Computed values

We ran HSE on Mg2SbN3 [Cc] and found that its theoretical E_g (direct) is 2.48 eV and its calculated density is 4.39 g/cm³. We ran r²SCAN on Au2 Cs1 O2 Rb1 [Fmm2, #42] and found that its ΔE_f is -0.93 eV atom⁻¹. We ran r²SCAN on Ag1 Ca2 Li1 Sr1 [Amm2, #38] and found that its magnetic moment is 0.00 μB per atom. We ran the learned potential PET-MAD, at its own relaxed structure and not DFT's on Br1 Cs6 Pd1 Sb1 [P-6, #174] and found that its MLIP-optimized volume is 49.26 A^3/atom, its ML-potential formation energy at its own relaxed geometry is -0.648 eV atom⁻¹ and its energy above hull after MLIP-only relaxation is 53 meV/atom.